Computed values

* V6SnGe (Pm-3), Si substituting for Ge, 1 in 4: r2SCAN+D3(BJ) energy of substitution -0.49 eV
* CsMnCl3 (Pm-3m), Bi substituting for Mn, 1 in 8: DFT-PBEsol (remark: doubtful) energy of substitution 1.88 eV
* ZnHgSeTe (#115), zinc-site gold (Au_Zn) (next to 4 Se), 1 out of 8: DFT-PBEsol energy of substitution 1.77 eV
* Pd5ZnP (P4/mmm), As substituting for P, 1 in 4: AM05 (remark: doubtful: it includes the strain energy of another functional's geometry) energy of substitution 0.79 eV
* InAgAu2Y3Mg2 (#8), gold-site platinum (Pt_Au), 1 out of 6: OFR2 (remark: doubtful: it includes the strain energy of another functional's geometry) energy of substitution -0.73 eV
* chalcopyrite SnCdAs2, tin-site nickel (Ni_Sn), 1 out of 8: r2SCAN+rVV10 (remark: doubtful: it includes the strain energy of another functional's geometry) energy of substitution 1.56 eV
* CoCu2Al2 (I4mm), Ni substituting for Co, 1 in 5: r2SCAN+rVV10 (remark: doubtful: it includes the strain energy of another functional's geometry) energy of substitution -0.65 eV
* ZrS (zirconium sulfide) (#129), zirconium-site lutetium (Lu_Zr), 1 out of 16: MACE-MPA-0 (machine-learned potential) energy of substitution -0.66 eV